According to optB88-vdW, Ti3TaMo8 (#71) has a density of states within about 0.4 eV of the Fermi level of 0.751 states/eV per atom.

According to DFT-r2SCAN, a neutral nickel monovacancy (V_Ni) in nickel oxide (NiO) (#225) (supercell size: 32 atoms) (remark: not the ground state) has a density of states within about 0.4 eV of the Fermi level of 0.243 states/eV per atom, a spin polarisation near the Fermi level of 96.59 %, a net spin moment of the cell of 28 μB and a largest spin moment on one atom of 1.676 μB.